DFT results

rev-vdW-DF2 gives NO_S in free-standing monolayer 1T-SnS₂ (remark: a further charge may be stable) a favored charge state with the Fermi energy at the gap centre of 0.00 e.
rev-vdW-DF2 predicts that Re substituting for In in free-standing monolayer InSe has a favored charge state with the Fermi energy at the gap centre of 0.00 e.
rev-vdW-DF2 predicts that P substituting for S in an isolated 2H-WS₂ monolayer biaxially compressed by 2% has a favored charge state with the Fermi energy at the gap centre of -1 e.